Simulation summary

Within hybrid DFT (HSE06), zinc-blende SiGe (+1% uniaxial strain parallel to [111]) is found to have a computed VBM–CBM gap of 1.08 eV. In the lab, Si0.5Ge0.5 (alloy, amorphous) shows an optical gap of 1.43 eV (film, hydrogenated a-Si,Ge:H, about 50 at.% Ge, magnetron sputtered, Tauc plot). Within DFT (LDA), AgAlTe2 [Pm] (remark: doubtful: it includes the strain energy of another functional's geometry) is found to have a formation energy of 0.04 eV/atom. Within TPSS, alpha-cristobalite SiO2 [P41212] (remark: doubtful: it includes the strain energy of another functional's geometry) is found to have an energy relative to the I4/mmm phase of -0.25 meV/atom. lithium hexafluorostannate [#162] was studied in DFT-PBEsol, where its average electron effective mass equals 0.79 m₀. Within DFT-PBEsol, LaScAlBiO6 [#6] (lattice fixed to that of LaScTiBiO6) is found to have an average nearest-neighbor distance ⟨dNN⟩ of 2.029 Å and an average distance from the Al site to its 5 nearest neighbors of 1.919 Å. GaBNP [#156] (pressurized to 15 GPa) was studied in DFT-PBEsol, where its lowest zone-centre optic mode frequency (negative when imaginary) equals 144.2 1/cm. HfZr2TiS8 [#121] was studied in SevenNet-0+D3(BJ) (machine-learned potential), where its V/N equals 19.6 A^3/atom. Within HSE06+D3(BJ), Y2TaPO8 [#8] is found to have a computed VBM–CBM gap of 4.31 eV.